cubic CeAu2Cd [Fm-3m, No. 225] by r²SCAN → net spin moment 0.21 Bohr magnetons per atom